Simulation summary

Task: estimate the VASP (PBE) with frozen cores result for strained W (glide −0.6%, normal +1%).
Answer: USFE 2.05 J/m², tetragonal shear constant C′ 156 GPa and Peierls stress 1.23 GPa